Calculated properties

Lu2SbPO8 [P-42m] was studied in MACE-MPA-0 (machine-learned potential) (remark: doubtful: the cell and its end members may not have kept one structure), where its excess enthalpy over a mechanical mixture of P4/nbm LuPO4 and P4/nbm LuSbO4 equals 42.32 meV atom⁻¹.